AgPdY2 (Fm-3m) by LDA => density of states within about 0.2 eV of the Fermi level 0.733 states/eV per atom, mean Fermi velocity 5.112 10⁵ m/s
Rh3P2 (P-4m2) by PBEsol+DMFT => largest lasting moment of a d shell in the paramagnet 0.063 μB, largest instantaneous moment of a d shell 1.177 μB, mass enhancement of the quasiparticles 1.088